Computed values

CdTe2Zn in P3m1, biaxially strained by +1.6% in the (0001) plane, cell otherwise fixed by PBE → me* 0.05 m0
orthorhombic tridymite (SiO2) in C2221, +1% biaxial strain in the (100) plane by PBE → me* 0.56 m0; vs measured: SiO2 (amorphous): electron mass = 0.5 m_e (film, tunnelling effective mass, thermally grown thin oxide, Fowler-Nordheim tunnelling)
AlBN2 in P3m1, external pressure of 5 GPa by r2SCAN (remark: doubtful) → me* 0.76 m0
BiS3Sb, 2D slab by PBE → me* 0.16 m0
Sc3BN4 in Pm by PBE → me* 0.91 m0
Ca2O8P2Sr in R-3m by PBEsol → me* 1.36 m0
GeMg3O4 in Cm by r²SCAN+rVV10 → me* 0.47 m0
NaAgNb2O6 in R3 by PBE (remark: doubtful) → me* 0.93 m0
Al2HfO6Sr in P4/mmm by revTPSS → me* 0.54 m0
As5Ga6P in Cm, under biaxial strain of -1.5% in the (001) plane by r²SCAN+D3(BJ) → me* 0.06 m0
O4TaY in Cmmm by LDA (remark: doubtful) → me* 0.86 m0
HfO5W in Pm, [010]–[001] shear strain: +3.6% by mBJ → me* 0.94 m0
TiSnGe2O8 in Cmmm by PBEsol → me* 0.91 m0
GeO8Si3 in Pmmm, under uniaxial strain of -0.5% in the [001] direction by SCAN → me* 0.44 m0
AlAs4Ga3 in Pm, [001]–[100] shear strain: +4.5% by PBE → me* 0.04 m0
Y3ScIn4B4N12 in P3m1 by PBEsol → me* 0.60 m0
La3AgGeS7 in P63 by r2SCAN → me* 1.01 m0
Ag2AlGaSe4 in I-4 by r2SCAN → me* 0.13 m0
Ag2AlGaO4 in P-6m2 by PBE → me* 0.41 m0
Mo4S3Te5 in Cm, under uniaxial strain of -3.6% in the [010] direction by optB88-vdW → me* 0.67 m0
LiAgCO3 in Cc by LAK → me* 0.63 m0
Pb2HfTiO6 in P4/mmm by PBEsol (remark: doubtful) → me* 0.73 m0
NiO6Ta2 in P-1, under biaxial strain of +2% in the (001) plane by r2SCAN (remark: doubtful: the k-points may have missed a band edge, or a crossing of bands) → me* 3.50 m0
wurtzite CdTe in P6_3mc by r²SCAN+D3(BJ) → me* 0.10 m0; vs measured: CdTe (zincblende, F-43m): electron mass = 0.096 m_e (298 K)
Ga4As3P in Cm, -1% biaxial strain in the (001) plane by r²SCAN+D3(BJ) → me* 0.16 m0; vs measured: GaP0.25As0.75 (alloy, F-43m): electron mass = 0.15 m_e (5.7e+18 carriers per cm³, 300 K, n-type, reflectivity and Faraday rotation)
BiLi2NbO6 in R3, under biaxial strain of -1.5% in the (0001) plane by PBEsol → me* 0.60 m0
C2SiTi in R3m, under uniaxial strain of +1.6% in the [11-20] direction by PBEsol (remark: doubtful) → me* 0.77 m0
GaIn3Te4 in P3m1, biaxially strained by -3% in the (0001) plane, cell otherwise fixed by PBE+D3(BJ) → me* 0.29 m0
O6Sr2TiZr in P4/mmm by PBE (remark: doubtful) → me* 0.70 m0
Ga3InSe3Te in P3m1 by PBE+D3 → me* 0.08 m0
1T-HfS2 in P-3m1, -2% uniaxial strain along [1-100] by LDA → me* 0.47 m0
thortveitite-type O7V2Zn2 by PBE+U → me* 1.37 m0